Computed values

Calculations on C6H12N3OP (R3m) with MS1 yield a computed E$_g$ of 4.68 eV.
With r²SCAN, we obtain for O1 P3 Ta1 Y2 (Immm) an electronic density of states near the Fermi level (within about 0.2 eV) of 0.079 states/eV per atom.
Calculations on PdSn3 (Pmmn) with r²SCAN (remark: doubtful: the k-mesh, or the interpolation on it, may be too coarse) yield an electronic density of states near the Fermi level (within about 0.2 eV) of 0.446 states/eV per atom.
With r²SCAN, we obtain for Hg2SiTe4 (C2) a computed E$_g$ of 0.91 eV.